crystal; space group; method; result
Sc3Hf2Co2; C2/m; r2SCAN; (ρλ)_max (worst transport axis) 39.9 ×10⁻¹⁶ Ω m²
Y3RhPt2Zn2Sn; Amm2; r2SCAN; "imaginary part of the interband dielectric function at 3 eV 13; imaginary part of the interband dielectric function at 5 eV 8.0"
C9H13Cl2CoNS2; P-1; r2SCAN+rVV10; "mean Bader charge on nitrogen atoms -1.34 e; mean Bader charge on hydrogen atoms 0.08 e; mean Bader charge on cobalt atoms 1.16 e; mean Bader charge on carbon atoms 0.05 e; mean Bader charge on sulfur atoms 0.01 e; mean Bader charge on chlorine atoms -0.70 e"
orthorhombic TlSO2Br; No. 59; r2SCAN+rVV10; "E_above_hull 50 meV/atom; E_coh per atom 3.54 eV/atom; ρ_calc 5.12 g/cm³; formation energy with SOC -0.979 eV/atom"
tetragonal NaAcW2O8; No. 82; r2SCAN; in-plane (ab) electron effective mass 1.7 m0
orthorhombic K2GeBr4; No. 43; HSE06; computed band gap E_g 4.13 eV
hexagonal RbAu4In6; No. 187; r2SCAN; density of states at the Fermi energy 0.32 per eV per atom
orthorhombic trinickel bis(arsenate); -; r2SCAN+U; "11 component of the elastic stiffness tensor in Voigt notation 239 GPa; 12 component of the elastic stiffness tensor in Voigt notation 92.1 GPa; 13 component of the elastic stiffness tensor in Voigt notation 106 GPa; 22 component of the elastic stiffness tensor in Voigt notation 275 GPa; 23 component of the elastic stiffness tensor in Voigt notation 101 GPa; 33 component of the elastic stiffness tensor in Voigt notation 249 GPa"
orthorhombic Rb5VO4F2; No. 38; r2SCAN; "m*_DOS (electrons) 0.71 m0; effective DOS N_c (T = 300 K) 1.5e+19 per cm³; splitting between the lowest and second-lowest conduction bands 0.26 eV; hole effective mass m_h* 5.8 m0; effective hole mass for density of states calculations 16 m0; effective density of states at the valence band edge at 300 K 1.5e+21 per cm³"
hexagonal SrAgSb; No. 189; r2SCAN+rVV10; "mean Bader charge on strontium atoms 1.37 e; mean Bader charge on silver atoms -0.21 e; mean Bader charge on antimony atoms -1.16 e"
Ag3SiS4; I-42m; r2SCAN; "4d-projected local density of states at the Fermi level per eV per silver atom 0.67; 3p-projected local density of states at the Fermi level per eV per silicon atom 0.052; 3p-projected local density of states at the Fermi level per eV per sulfur atom 1.24"
cubic Zr2TiV; No. 225; r2SCAN; "imaginary part of the interband dielectric function at 3 eV 17; imaginary part of the interband dielectric function at 5 eV 9.4"
rhombohedral Hf3Ru4Sb; No. 166; r2SCAN; "Hf 5d orbital occupancy per atom 2.9; Hf 5d-band center vs. E_F (occupied states) -3.51 eV; Ru 4d orbital occupancy per atom 7.5; Ru 4d-band center vs. E_F (occupied states) -3.13 eV; Sb 5s orbital occupancy per atom 1.4; Sb 5s-band center vs. E_F (occupied states) -11.53 eV"
orthorhombic Sc8InGa2; No. 71; r2SCAN; V/N 22.2 Å³ per atom
tetragonal ordered Zr0.5Ti2.5Co2; No. 123; r2SCAN; net magnetic moment μ 0.35 Bohr magnetons per atom
orthorhombic SnSiP; No. 63; r2SCAN+rVV10; "unscreened free-carrier plasma energy ħω_p 4.47 eV; smallest eigenvalue of the unscreened plasma frequency tensor 1.38 eV; position of the lowest plasmon resonance 16.09 eV; solar absorptance at zero transmittance 45 %; VLT (10 nm film) 24 %; spectral width of the indefinite-permittivity range 1.53 eV"